First-principles data

Within r²SCAN, the (110) cubic InCuAgMg surface (F-43m) (4.6 Å thick film) (remark: doubtful) is found to have a density of states within about 0.2 eV of the Fermi level of 0.345 states/eV per atom.
Within r²SCAN+SOC, the (001) orthorhombic PtZrGe surface (Pnma) (15.3 Å thick film) is found to have a density of states within about 0.2 eV of the Fermi level of 0.383 states/eV per atom.
the (100) orthorhombic Al2La2Ge surface (Cmcm) (4.1 Å thick film) was studied in r²SCAN (remark: doubtful: the cells may differ in a second way, such as a distortion that only some of them made, so their differences needn't come from the stated change), where its density of states within about 0.2 eV of the Fermi level equals 0.733 states/eV per atom.
Within optPBE-vdW, the (11-20) surface of Mg4RhAu2Ag (R-3m) (6.8 Å film) (remark: doubtful) is found to have a density of states within about 0.2 eV of the Fermi level of 0.396 states/eV per atom.
Within HSE06, rhombohedral GeSi3C (R-3m) is found to have a density of states within about 0.2 eV of the Fermi level of 0.026 states/eV per atom.
the (11-20) hexagonal Nb2BAs surface (P6_3/mmc) (5.0 Å thick film) was studied in HSE06, where its density of states within about 0.2 eV of the Fermi level equals 0.291 states/eV per atom.
monoclinic Zn2Ca3Ge4 (C2/m) was studied in r²SCAN+SOC, where its density of states within about 0.2 eV of the Fermi level equals 0.182 states/eV per atom.
Within PBEsol, a slab cut parallel to the (11-20) plane of Cu3NiCo (~7 Å thick, outermost Co replaced by Pt) is found to have a density of states within about 0.2 eV of the Fermi level of 0.792 states/eV per atom, a spin polarisation near the Fermi level of -48.11 % and a largest spin moment on one atom of 1.655 μB.